Calculated properties

Calculations on CuInAl [Ima2] with WC (remark: doubtful: it includes the strain energy of another functional's geometry) yield a ΔH$_{mix}$ relative to Al$_2$Cu (I4/mcm) and In$_2$Cu (I4/mcm) of 63.56 meV/atom.